AgInPb5 (space group P4/mmm); PET-MAD-S 1.6 (machine-learned potential) (remark: without LO-TO splitting); highest zone-center phonon 107 cm-1
Ga2U (space group P6/mmm); r²SCAN (remark: doubtful: the cell's symmetry or starting geometry may have kept it from a lower structure; without LO-TO splitting); highest zone-center phonon 162 cm-1
TaHf7 (space group I4/mmm); r²SCAN (remark: without LO-TO splitting); highest zone-center phonon 139 cm-1
WS2, sheet, -1% biaxial strain in its plane; Stillinger-Weber (force field) (remark: without LO-TO splitting); highest zone-center phonon 486 cm-1
Mn3Ni2 (space group P4/mmm); SevenNet-0 (machine-learned potential) (remark: without LO-TO splitting); highest zone-center phonon 292 cm-1
C12H4I4O2S4 (space group P-1), pressurized to 3 GPa; PET-MAD-S 1.6+D3(BJ) (machine-learned potential) (remark: without LO-TO splitting); highest zone-center phonon 3224 cm-1
Bi2GaPb (space group Fm-3m); PBEsol (remark: without LO-TO splitting); highest zone-center phonon 75 cm-1
CoNi7 (space group P-6m2); PBEsol (remark: without LO-TO splitting); highest zone-center phonon 305 cm-1
FeMn6Pt2 (space group C2/m); MACE-MPA-0 (machine-learned potential) (remark: not the ground state; without LO-TO splitting); highest zone-center phonon 192 cm-1
CsRbSn2O3 (space group R-3m); MACE-MPA-0+D3(BJ) (machine-learned potential) (remark: without LO-TO splitting); highest zone-center phonon 590 cm-1
Cs2Ge2Se5 (space group P2_1/c); MACE-MPA-0 (machine-learned potential) (remark: without LO-TO splitting); highest zone-center phonon 302 cm-1
NbPtIn (space group P-62m); MACE-MPA-0 (machine-learned potential) (remark: without LO-TO splitting); highest zone-center phonon 185 cm-1
RuY (space group R-3m); PBEsol (remark: without LO-TO splitting); highest zone-center phonon 188 cm-1
SSeSn (space group P6_3mc), biaxially strained by +1% in the (0001) plane; rev-vdW-DF2 (remark: without LO-TO splitting); highest zone-center phonon 303 cm-1
Cu2S2Se2TiZn (space group Fmm2); PBEsol (remark: without LO-TO splitting); highest zone-center phonon 401 cm-1
Au2P2Sn (space group P-3m1); PET-MAD-S 1.6 (machine-learned potential) (remark: without LO-TO splitting); highest zone-center phonon 192 cm-1
Cu2In3Sn2 (space group C2/m); PBEsol (remark: without LO-TO splitting); highest zone-center phonon 162 cm-1
Cu3Mg (space group Pm-3m); r²SCAN (remark: without LO-TO splitting); highest zone-center phonon 313 cm-1
CoCuPd4W2 (space group P4/mmm); SevenNet-0 (machine-learned potential) (remark: without LO-TO splitting); highest zone-center phonon 198 cm-1
AsCZr6 (space group R-3); HSE06 (remark: without LO-TO splitting); highest zone-center phonon 638 cm-1
AsGa4N2Sb (space group P3m1); MACE-MPA-0 (machine-learned potential) (remark: without LO-TO splitting); highest zone-center phonon 490 cm-1
Co6Ni5Pt (space group Immm); MACE-MPA-0 (machine-learned potential) (remark: without LO-TO splitting); highest zone-center phonon 250 cm-1
Cd4S3Se4Sn3 (space group R3m); PET-OMat-S (machine-learned potential) (remark: without LO-TO splitting); highest zone-center phonon 219 cm-1
Au4Cu3Li (space group I4/mmm); PBEsol (remark: without LO-TO splitting); highest zone-center phonon 407 cm-1